Simulation summary

Crystal; Symmetry; Theory; Calculated band gap [eV]
titanite-type CaAlSiO₄F; -; GW (G₀W₀@r2SCAN); 8.85
tetragonal cesium manganese fluoride Cs₄Mn₃F₁₀; I4/mmm; r2SCAN+U; 4.64
Mg3ZnS4; P-43m; HSE; 4.10
rhombohedral calcium iridium oxide Ca₃IrO₆; R3̄; GW (G₀W₀@r2SCAN); 2.16
monoclinic Ag₂UO₂(PO₄)₂; C2/m; HSE; 2.18
monoclinic potassium silver yttrium bromide KAgYBr₅; C2/c; HSE; 4.36
tetragonal B₂CS; I4̄2d; GW (G₀W₀@r2SCAN); 2.50
triclinic Ac₂B₄O₉; P1̄; r²SCAN; 5.99
triclinic C₂₆H₃₈Ge₂N₄; P1̄; HSE; 3.07
BaYAgSe2S; Cmcm; HSE; 2.16
tetragonal sodium molybdenum fluoride Na₂MoF₆; P4₂/mnm; HSE; 2.29
NaInPaBr6; P-31c; HSE; 3.13
orthorhombic lanthanum magnesium silicide LaMgSi₃; Cmcm; r²SCAN; 0.00
orthorhombic lead oxide Pb₂O₃; Pnma; HSE; 1.12
triclinic AlSeCl₇; P1; HSE; 4.11
Ba6Ca2Ru3TaO18; Cm; HSE; 2.59